r2SCAN+rVV10 gives a surface Si atom (bonded to 3 Si, and to Sn of the adsorbate; level with the adsorbate-free surface's top heavy atom) beside the adsorbed product of the step Si-H* + Sn(NMe2)4 → Si-Sn(NMe2)3* + HNMe2 on H-covered Si(100)-p(2×1) with all dimers doubly occupied (one H per dimer Si) (coverage 0.85 per nm²) (remark: the product may have lower forms) a shortest bond length Si-Si of 2.36 Å, a longest bond length Si-Si of 2.41 Å and a bond length Si-Sn (to the adsorbate) of 2.59 Å.